Computed values

r2SCAN+SOC predicts that the barium cadmium arsenide Ba₂Cd₂As₃ in C2/m (remark: The undoped crystal's own electrons and holes change the coefficient by 10 μV/K or more up to 10¹⁹ per cm³ at 600 K and up to 10¹⁹ at 900 K, and the second set's often at heavier doping and lower temperature too. Those values hang on the gap, and on giving electrons and holes the same relaxation time. r2SCAN usually makes a gap too narrow. HSE06 gives these bands a gap of 0.65 eV) has a undoped Seebeck coefficient with scattering by density of states (300 K) of -424 μV/K and a undoped Seebeck coefficient with scattering by density of states (600 K) of -152 μV/K.

r2SCAN+SOC predicts that TiP-type HfAs in P63/mmc (remark: The undoped crystal's own electrons and holes change the coefficient by 10 μV/K or more up to 10²¹ per cm³ at 300 K, up to 10²¹ at 600 K and up to 10²¹ at 900 K, and the second set's often at heavier doping and lower temperature too. Those values, of which some even have their sign reversed, hang on the overlap, and on giving electrons and holes the same relaxation time. r2SCAN can close a real gap. HSE06 gives these bands no gap) has a undoped Seebeck coefficient with scattering by density of states (300 K) of -8 μV/K and a undoped Seebeck coefficient with scattering by density of states (600 K) of -8 μV/K.

HSE06+SOC predicts that cubic TiS2 in Fd-3m has a undoped Seebeck coefficient with scattering by density of states (300 K) of -161 μV/K, a undoped Seebeck coefficient with scattering by density of states (600 K) of -123 μV/K and a undoped Seebeck coefficient with scattering by density of states (900 K) of -100 μV/K.

HSE06+SOC gives the Zr-Co-Bi compound ZrCoBi in F4̄3m a undoped Seebeck coefficient with scattering by density of states (600 K) of 570 μV/K and a undoped Seebeck coefficient with scattering by density of states (900 K) of 194 μV/K.

HSE06+SOC predicts that the Sr-In compound SrIn₂ in P6₃/mmc has a undoped Seebeck coefficient with scattering by density of states (600 K) of 1 μV/K and a undoped Seebeck coefficient with scattering by density of states (900 K) of 2 μV/K.

HSE06+SOC gives PbO2 in C2/m a undoped Seebeck coefficient with scattering by density of states (600 K) of -572 μV/K and a undoped Seebeck coefficient with scattering by density of states (900 K) of -352 μV/K.

HSE06+SOC gives half-Heusler TaCoSn a undoped Seebeck coefficient with scattering by density of states (900 K) of -702 μV/K.

r2SCAN+SOC gives WMo₃Se₄S₄ in P3m1 (remark: The undoped crystal's own electrons and holes change the coefficient by 10 μV/K or more up to 10¹⁸ per cm³ at 600 K and up to 10¹⁹ at 900 K, and the second set's often at heavier doping and lower temperature too. Those values hang on the gap, and on giving electrons and holes the same relaxation time. r2SCAN usually makes a gap too narrow. HSE06 gives these bands a gap of 0.90 eV) a undoped Seebeck coefficient with scattering by density of states (300 K) of -102 μV/K.

HSE06+SOC predicts that Sn₄GeTe₄Se in R3m has a undoped Seebeck coefficient with scattering by density of states (600 K) of 45 μV/K.

r2SCAN+SOC gives the lithium barium phosphide LiBaP in P6₃/mmc a undoped Seebeck coefficient with scattering by density of states (600 K) of 171 μV/K and a undoped Seebeck coefficient with scattering by density of states (900 K) of 7 μV/K.

r2SCAN+SOC gives the zirconium nickel phosphide Zr₂NiP₂ in P6₃/mmc (remark: The undoped crystal's own electrons and holes change the coefficient by 10 μV/K or more up to 10²¹ per cm³ at 300 K, up to 10²¹ at 600 K and up to 10²¹ at 900 K, and the second set's often at heavier doping and lower temperature too. Those values, of which some even have their sign reversed, hang on the overlap, and on giving electrons and holes the same relaxation time. r2SCAN can close a real gap. HSE06 gives these bands no gap) a undoped Seebeck coefficient with scattering by density of states (300 K) of -16 μV/K.

HSE06+SOC predicts that Sr5Mo2N7 in P-1 has a undoped Seebeck coefficient with scattering by density of states (900 K) of -1110 μV/K.